Simulation summary

compound, system, functional, remark, O K-edge absorption threshold (taken at a cross-section of 0.25 Mb) [eV], spectral centroid Ec of the oxygen K-edge absorption in the range 528 to 548 eV [eV], energy position of peak 1 of 2 in the O K-edge X-ray absorption near-edge structure [eV], O K-edge absorption peak energy (2nd of 2 peaks) [eV]
amorphous InGaZnO₄ (a-InGaZnO₄), "O atom (neighbours In at 2.13 Å (which has 5 O), Ga at 2.17 Å (5 O), In at 2.21 Å (5 O), In at 2.25 Å (6 O); 2.35 Å from the defect) at an O vacancy (charge +2; the missing O was bonded to 3 In and 1 Zn; nearest metals In at 2.2 Å, In at 2.4 Å, Zn at 2.5 Å, In at 2.5 Å and Zn at 3.1 Å), 1 eV broadening, energy scale calibrated to ZnO's measured peak", r2SCAN with half a core hole, such values missed their lab check; a learned potential made the glass, 531.00, 538.17, 532.8, 538.7